Simulation summary

Within r2SCAN+rVV10, C11H11ClN2O2S in P-1 is found to have an electron effective mass along a direction 6° from [110] of 4.7 m_e, an electron effective mass at 10° from the normal to the ab plane of 9.1 m_e and an electron effective mass along a direction 13° from [1−10] of 22 m_e.

Within r2SCAN+rVV10, Ca3Ag2Br8 in C2/m is found to have an electron effective mass along [010] of 0.34 m_e, an electron effective mass along a direction 4° from [10−1] of 0.59 m_e and an electron effective mass at 27° from the normal to the ab plane of 0.68 m_e.

Within r²SCAN, BaH2 in P63/mmc is found to have an electron mass m* in the basal (ab) plane of 0.55 m_e and an electron mass parallel to the c-axis of 0.32 m_e.

RaThBi2 in R-3m was studied in r2SCAN+rVV10, where its electron mass m* in the basal (ab) plane equals 0.27 m_e and its electron mass parallel to the c-axis equals 0.25 m_e.

Within r2SCAN+U, Tl2HgUI6 in P1 is found to have an electron effective mass along a direction 17° from [1−11] of 49 m_e.

Within r²SCAN, Cu2InBS4 in I-4 is found to have an electron mass m* in the basal (ab) plane of 0.24 m_e and an electron mass parallel to the c-axis of 0.27 m_e.

AlHCl4 in C2/c was studied in r2SCAN+rVV10, where its conduction-band effective mass along the [101] axis equals 0.87 m_e, its electron effective mass along a direction 4° from [10−1] equals 3.3 m_e and its electron effective mass along [010] equals 7.7 m_e.

Na3TbAc2S6 in C2/m was studied in r2SCAN+rVV10, where its electron effective mass along [010] equals 0.46 m_e, its electron effective mass m_e* at 4° from c equals 0.54 m_e and its m_e* (4° from a*) equals 0.92 m_e.

Within r²SCAN, NaTa3O8 in Ibam is found to have an effective mass of electrons along the crystallographic a axis of 0.59 m_e, an electron mass parallel to the c-axis of 1.8 m_e and an electron effective mass along [010] of 2.9 m_e.

Cr2VMoO6 in R3 was studied in r2SCAN+U, where its electron mass m* in the basal (ab) plane equals 12 m_e and its electron mass parallel to the c-axis equals 5.5 m_e.

Ba3U2P2O5 in I4/mmm was studied in r²SCAN, where its electron mass m* in the basal (ab) plane equals 2.2 m_e and its electron mass parallel to the c-axis equals 9.7 m_e.

Ba2PbSi2O6(SO4) in Pnma was studied in r²SCAN, where its electron effective mass along [010] equals 0.67 m_e, its effective mass of electrons along the crystallographic a axis equals 1.0 m_e and its electron mass parallel to the c-axis equals 13 m_e.

EuCu2SiS4 in I-42m was studied in r²SCAN, where its electron mass m* in the basal (ab) plane equals 0.55 m_e and its electron mass parallel to the c-axis equals 0.46 m_e.

alpha-Tb2Si2O7 was studied in r²SCAN, where its electron effective mass at 2° from the normal to the ab plane equals 0.56 m_e, its electron effective mass along a direction 12° from [100] equals 0.59 m_e and its effective electron mass at 12° to the b* axis equals 0.62 m_e.

C6H9NO5S in P21 was studied in r2SCAN+rVV10, where its electron effective mass along [010] equals 1.2 m_e, its electron effective mass along a direction 8° from [100] equals 22 m_e and its electron effective mass at 8° from the normal to the ab plane equals 37 m_e.

Cs2CaPaSe4 in P2/m was studied in r2SCAN+rVV10, where its electron effective mass along a direction 4° from [101] equals 0.84 m_e, its electron effective mass along [010] equals 1.2 m_e and its electron effective mass along a direction 6° from [10−1] equals 3.2 m_e.